{"compound": "Nb3Mo2", "space_group": "#139", "method": "AM05", "DOS within ~0.4 eV of EF [states/eV per atom]": 0.840}
{"compound": "Rb2NaZrOF5", "space_group": "#107", "system": "neutral antisite sodium on the rubidium sublattice, simulation box of 30 atoms", "method": "HSE06", "theoretical maximum bandgap in the neighbourhood of the Fermi energy [eV]": 6.612, "theoretical E_LUMO − E_HOMO [eV]": 6.612}
{"compound": "Li9NS3", "space_group": "#221", "system": "neutral lithium vacancy (8-fold site), 52-atom cell, μi = μi(pure element)", "method": "PBEsol+D3(BJ)", "E_form [eV]": 2.18}
{"compound": "Ta3Si5C8", "space_group": "#6", "system": "neutral tantalum vacancy (site 2 of 3), simulation box of 32 atoms", "method": "r2SCAN", "mean outward relaxation of the nearest neighbours around the defect [Å]": 0.073, "max. displacement of host atoms [Å]": 0.272}
{"compound": "RbGeF2Cl", "space_group": "P21/m", "system": "(010) surface, 9.0 Å film", "method": "SG4", "electron affinity χ [eV]": 2.10}
{"compound": "Ca6YSe8", "space_group": "Fm-3m", "system": "neutral Se vacancy (6-fold site), 30-atom cell, from the pure elements", "method": "PET-MAD-S 1.6 (machine-learned potential)", "E_form [eV]": 2.40}
{"compound": "Cs2Rb2OBr2", "space_group": "I4/mmm", "system": "S substituting for O, 1 in 5", "method": "r2SCAN", "substitution energy [eV]": 0.76}
{"compound": "Ti4GaSn", "space_group": "#187", "system": "aluminum-on-gallium substitution, 1 of 6 replaced", "method": "PBEsol", "DOS within ~0.4 eV of EF [states/eV per atom]": 1.007}
{"compound": "Zr5Pb3As", "space_group": "#193", "system": "neutral zirconium vacancy (8-fold site), 36-atom cell, μi = μi(pure element)", "method": "r2SCAN", "E_form [eV]": 2.23}
{"compound": "Cd3Hg5Be2S2Te8", "space_group": "#6", "method": "PET-OMAD-S (machine-learned potential)", "ΔEf [eV atom⁻¹]": -0.22}
{"compound": "Cd3Zn3SSe5", "space_group": "P3m1", "system": "neutral Cd vacancy (site 3 of 3), 36-atom cell", "method": "r2SCAN", "mean outward relaxation of the nearest neighbours around the defect [Å]": -0.227, "max. displacement of host atoms [Å]": 0.291}
{"compound": "Tl2MnSiSe4", "space_group": "#121", "method": "r2SCAN", "remark": "not the ground state", "average electron effective mass [m_0]": 0.31}
{"compound": "SnP2O6F2", "space_group": "#147", "system": "2D sheet, 1-layer-thick film", "method": "r2SCAN", "remark": "doubtful: it includes the strain energy of another functional's geometry", "ΔEf [eV atom⁻¹]": -2.43}
{"compound": "AgAlS2", "space_group": "#156", "system": "tin-on-sulfur substitution (4-fold site), 1 of 18 replaced", "method": "r2SCAN", "net spin magnetization integrated over the cell [μ_B]": 2, "maximum local spin moment [μ_B]": 0.383}
{"compound": "InGaAs2(110) surface", "space_group": "#122", "system": "12.5-Å-thick slab", "method": "HSEsol", "electron affinity χ [eV]": 3.95}
{"compound": "SrCa2Au", "space_group": "#123", "system": "neutral calcium vacancy, 32-atom cell, μi = μi(pure element)", "method": "AM05", "E_form [eV]": 1.89}
{"compound": "TaFeSi", "space_group": "Pnma", "system": "(100) surface, 9.2 Å film", "method": "r2SCAN", "DOS within ~0.2 eV of EF [states/eV per atom]": 0.666, "spin polarization near EF [%]": 11.24, "maximum local spin moment [μ_B]": 2.571}
{"compound": "MgAu2Ga(10-10) surface", "space_group": "#194", "system": "7.6-Å-thick slab", "method": "MGGAC", "work function [eV]": 4.33}
{"compound": "YZr3Al8", "space_group": "#156", "system": "sodium-on-zirconium substitution (next to 12 Al, 3 Y and 1 Zr), 1 of 9 replaced", "method": "r2SCAN", "DOS within ~0.4 eV of EF [states/eV per atom]": 0.342}
{"compound": "IrAl3", "space_group": "P63/mmc", "system": "In substituting for Ir, 12.5% In", "method": "TM", "DOS within ~0.4 eV of EF [states/eV per atom]": 0.242}
{"compound": "Ge5Si", "space_group": "#2", "system": "gallium-on-germanium substitution (site 5 of 5), 1 of 20 replaced", "method": "HSE06", "remark": "doubtful: it includes the strain energy of another functional's geometry", "substitution energy [eV]": 0.47}
{"compound": "L12 Ni3Si", "system": "platinum-on-nickel substitution, 1 of 24 replaced", "method": "HSE06", "DOS within ~0.4 eV of EF [states/eV per atom]": 0.375}
{"compound": "HfTaSe2Te2", "space_group": "Cm", "system": "sheet, 1 layer", "method": "r2SCAN+D3(BJ)", "ΔEf [eV atom⁻¹]": -0.81}
{"compound": "In4Au3SnBi", "space_group": "#156", "system": "lead-on-indium substitution (site 2 of 4), 1 of 16 replaced", "method": "PET-MAD-S 1.6 (machine-learned potential)", "substitution energy [eV]": 0.31}
{"compound": "In2Ga2B4AsP7", "space_group": "P1", "method": "MACE-MPA-0+D3(BJ) (machine-learned potential)", "Hill-averaged shear modulus GH [GPa]": 39.15, "VRH Young's modulus [GPa]": 103.2, "max. Γ phonon freq. (computed cell) [cm^-1]": 508.1, "alloy formation enthalpy from the Cm parent compounds InGaB2As4 and InGaB2P4 [meV atom⁻¹]": -1.718, "Poisson's ratio from the Hill-averaged bulk and shear moduli": 0.319, "Vickers hardness (empirical model) [GPa]": 5.912}
{"compound": "MgCd6Se3Te4", "space_group": "R3m", "system": "neutral Te vacancy (site 3 of 4), 42-atom cell, from the pure elements", "method": "LDA", "remark": "doubtful: it includes the strain energy of another functional's geometry", "E_form [eV]": 2.89}
{"compound": "Ti5Ge3", "space_group": "#193", "system": "lithium-on-germanium substitution, 8.33% Li doping", "method": "HSE06", "DOS within ~0.4 eV of EF [states/eV per atom]": 0.443}
{"compound": "Fe12PdPt3", "space_group": "Im-3m", "method": "r2SCAN", "ΔEf [eV atom⁻¹]": -0.12}
{"compound": "Y2ScTe2", "space_group": "#127", "method": "r2SCAN", "volume [Å³ per atom]": 26.6}
{"compound": "Sc6Te2Se", "space_group": "#12", "system": "neutral selenium interstitial, 27-atom cell, μi = μi(pure element)", "method": "PBEsol", "E_form [eV]": -1.02}
{"compound": "Pt2NiCuAl6", "space_group": "#8", "method": "r2SCAN", "volume [Å³ per atom]": 15.1}
{"compound": "Ca2RhAgN", "space_group": "#123", "system": "neutral rhodium vacancy, simulation box of 30 atoms", "method": "HSE06", "DOS within ~0.4 eV of EF [states/eV per atom]": 0.297}